* Al$_{2}$Co$_{4}$NiCr (R-3m, rhombohedral): DFT-r2SCAN crystal density 7.395 g cm⁻³, average nearest-neighbor distance ⟨d$_{NN}$⟩ 2.436 Å, a-axis length 3.994 Å, unit cell dimension c 19.53 Å, average of the 8 shortest interatomic distances from the Ni site 2.438 Å
* AgW$_{2}$Te$_{4}$ (P3m1, trigonal): r²SCAN+rVV10 crystal density 9.446 g cm⁻³, average nearest-neighbor distance ⟨d$_{NN}$⟩ 2.734 Å, a-axis length 3.527 Å, unit cell dimension c 16.09 Å, average of the 6 shortest interatomic distances from the W site 2.725 Å
* V$_{3}$HfS$_{5}$Te$_{3}$ (P3m1, trigonal): r²SCAN+D3(BJ) crystal density 5.727 g cm⁻³, average nearest-neighbor distance ⟨d$_{NN}$⟩ 2.497 Å, a-axis length 3.377 Å, unit cell dimension c 25.67 Å, average of the 3 shortest interatomic distances from the Hf site 2.467 Å
* Nb2Rh (Fmmm): DFT-r2SCAN crystal density 9.670 g cm⁻³, average nearest-neighbor distance ⟨d$_{NN}$⟩ 2.683 Å, a-axis length 3.536 Å, b lattice parameter 4.412 Å, unit cell dimension c 12.71 Å, average of the 12 shortest interatomic distances from the Rh site 2.833 Å
* LiPAsN (I2$_{1}$2$_{1}$2$_{1}$, orthorhombic): DFT-r2SCAN crystal density 3.649 g cm⁻³, average nearest-neighbor distance ⟨d$_{NN}$⟩ 2.002 Å, a-axis length 4.905 Å, b lattice parameter 5.620 Å, unit cell dimension c 8.378 Å, average of the 6 shortest interatomic distances from the Li site 2.496 Å
* GaAl$_{2}$InN$_{3}$As (Pm, monoclinic): DFT-r2SCAN crystal density 5.164 g cm⁻³, average nearest-neighbor distance ⟨d$_{NN}$⟩ 2.009 Å, a-axis length 5.688 Å, b lattice parameter 3.398 Å, unit cell dimension c 5.915 Å, conventional unit-cell parameter β 90.77 °
* InAuOSe (P4mm, tetragonal): DFT-PBEsol crystal density 9.359 g cm⁻³, average nearest-neighbor distance ⟨d$_{NN}$⟩ 2.264 Å, a-axis length 3.817 Å, unit cell dimension c 9.905 Å, average of the 6 shortest interatomic distances from the O site 2.537 Å
* TiMoNbO6 (P-31c): DFT-r2SCAN (remark: not the ground state) crystal density 5.474 g cm⁻³, average nearest-neighbor distance ⟨d$_{NN}$⟩ 1.989 Å, a-axis length 5.123 Å, unit cell dimension c 8.879 Å, average of the 6 shortest interatomic distances from the Nb site 1.992 Å
* HgGeTe (Pmn2$_{1}$, orthorhombic): DFT-PBEsol crystal density 7.808 g cm⁻³, average nearest-neighbor distance ⟨d$_{NN}$⟩ 2.833 Å, a-axis length 4.117 Å, b lattice parameter 7.014 Å, unit cell dimension c 5.905 Å, average of the 3 shortest interatomic distances from the Te site 2.802 Å
* Mg2Ti4CN (P-3m1): DFT-r2SCAN crystal density 3.673 g cm⁻³, average nearest-neighbor distance ⟨d$_{NN}$⟩ 2.341 Å, a-axis length 3.076 Å, unit cell dimension c 14.68 Å, average of the 3 shortest interatomic distances from the Ti site 2.096 Å
* Ni$_{3}$GeS$_{2}$ (P6$_{3}$/mmc, hexagonal): r²SCAN+D3(BJ) crystal density 5.863 g cm⁻³, average nearest-neighbor distance ⟨d$_{NN}$⟩ 2.246 Å, a-axis length 3.786 Å, unit cell dimension c 14.28 Å, average of the 4 shortest interatomic distances from the S site 2.294 Å
* ScInO$_{3}$ (P6$_{3}$/mmc, hexagonal): DFT-PBEsol crystal density 5.398 g cm⁻³, average nearest-neighbor distance ⟨d$_{NN}$⟩ 2.082 Å, a-axis length 3.431 Å, unit cell dimension c 12.54 Å, average of the 5 shortest interatomic distances from the Sc site 2.032 Å
* Hf3ScGe4Sb4 (P-1): DFT-r2SCAN crystal density 9.025 g cm⁻³, average nearest-neighbor distance ⟨d$_{NN}$⟩ 2.826 Å, a-axis length 7.599 Å, b lattice parameter 7.604 Å, unit cell dimension c 9.445 Å
* BiSc$_{4}$Se$_{3}$ (P2/c, monoclinic): DFT-r2SCAN crystal density 5.898 g cm⁻³, average nearest-neighbor distance ⟨d$_{NN}$⟩ 2.726 Å, a-axis length 6.884 Å, b lattice parameter 7.921 Å, unit cell dimension c 6.849 Å, conventional unit-cell parameter β 109.4 °
* Ga$_{2}$In (I4/mmm, tetragonal): DFT-PBEsol crystal density 6.902 g cm⁻³, average nearest-neighbor distance ⟨d$_{NN}$⟩ 2.956 Å, a-axis length 3.108 Å, unit cell dimension c 12.67 Å, average of the 12 shortest interatomic distances from the Ga site 3.041 Å
* NiRh$_{3}$ (R-3m, rhombohedral): DFT-PBEsol crystal density 11.88 g cm⁻³, average nearest-neighbor distance ⟨d$_{NN}$⟩ 2.576 Å, a-axis length 2.646 Å, unit cell dimension c 25.41 Å, average of the 12 shortest interatomic distances from the Rh site 2.639 Å